Calculated properties

Crystal & Case & Method & Remark & Shortest O–Zn bond length [Å] & max. O-Zn bond distance [Å] \\
\hline
fluorinated wurtzite ZnO(10$\bar{1}$0) slab, 11.9 F per nm² & surface O atom (bonded to 4 Zn; 1.6 Å below the adsorbate-free surface's top heavy atom) beside intact adsorbed EtSH, coverage 0.75 per nm² & r2SCAN+rVV10 & the surface is metastable, as it has a lower form; a bond of the surface opens & 1.87 & 2.27 \\